DFT results

We ran HSE06 on the neutral Ga vacancy (next to 1 As and 3 Sb) in In₅Ga₂AsSb₆ (Cm, no. 8) (42-atom host supercell, chemical potentials taken from the elemental phases) (remark: doubtful: it includes the strain energy of another functional's geometry) and found that its formation energy is 3.29 eV.
When the neutral Sn vacancy in SnSCNF (Pnma, no. 62) (40-atom host supercell, chemical potentials taken from the elemental phases) is calculated with rVV10, the formation energy is 4.00 eV.
When a neutral Ni vacancy (site 2 of 3) in Ba6Ni5O15 (R32) (26-atom cell, from the pure elements) is calculated with SOGGA (remark: doubtful: it includes the strain energy of another functional's geometry), the formation energy is 2.96 eV.
When the neutral Sc vacancy (11-fold site) in Sc₄RhNi₂ (R-3m, no. 166) (28-atom host supercell, chemical potentials taken from the elemental phases) is calculated with OFR2 (remark: doubtful: it includes the strain energy of another functional's geometry), the formation energy is 1.85 eV.
When a neutral Cu interstitial in Na2CdSiSe4 (I-42m) (32-atom cell, from the pure elements) is calculated with PBEsol, the formation energy is 1.94 eV.
When the neutral Zr vacancy in Hf₂Zr₃Sb₃ (P6₃/mcm, no. 193) (32-atom host supercell, chemical potentials taken from the elemental phases) is calculated with r²SCAN+D3(BJ)-ATM, the formation energy is 1.18 eV.
When the neutral Hg vacancy (site 1 of 2) in Cd₃Hg₂Te₅ (Cm, no. 8) (30-atom host supercell, chemical potentials taken from the elemental phases) is calculated with BLYP+D3(BJ) (remark: doubtful: it includes the strain energy of another functional's geometry), the formation energy is 1.63 eV.
We ran PBEsol on the neutral B vacancy in SrYBS₄ (P2₁/m, no. 11) (28-atom host supercell, chemical potentials taken from the elemental phases) and found that its formation energy is 3.38 eV.
When the neutral Fe vacancy (site 2 of 2) in LaFe (P6₃/mmc, no. 194) (32-atom host supercell, Fe-rich regime) is calculated with SevenNet-l3i5 (machine-learned potential) (remark: doubtful: it relaxed to a cell whose proportions differ from the given one's by over 8%), the formation energy is 1.04 eV.
We ran r²SCAN on a neutral O interstitial in Zr₃C₂Si (P6₃/mmc, no. 194) (36-atom host supercell, chemical potentials taken from the elemental phases) and found that its formation energy is -3.15 eV.
When a neutral C interstitial in palladium ditelluride (Pnma, no. 62) (24-atom host supercell, Te-rich regime) is calculated with SG4 (remark: doubtful: it includes the strain energy of another functional's geometry), the formation energy is 3.55 eV.
When a neutral C interstitial in Au₁₀Zn₂Bi (P-1, no. 2) (26-atom host supercell, chemical potentials taken from the elemental phases) is calculated with PBEsol, the formation energy is 3.30 eV.
When the neutral Mg vacancy (next to 12 Mg) in CaMg₁₄Hf (P-6m2, no. 187) (32-atom host supercell, chemical potentials taken from the elemental phases) is calculated with BEEF-vdW (remark: doubtful: it includes the strain energy of another functional's geometry), the formation energy is 0.83 eV.
When a neutral Ca vacancy in Ca2Ir4Ga3Al (P-4m2) (30-atom cell, from the pure elements) is calculated with r²SCAN, the formation energy is 4.19 eV.
We ran r²SCAN on a neutral N interstitial in CaCu₂Al₂ (P4/nmm, no. 129) (30-atom host supercell, chemical potentials taken from the elemental phases) and found that its formation energy is -0.48 eV.
When the neutral Al vacancy (site 2 of 6) in Al₆P₂As₃Sb (Pmm2, no. 25) (24-atom host supercell, chemical potentials taken from the elemental phases) is calculated with SevenNet-0 (machine-learned potential), the formation energy is 3.16 eV.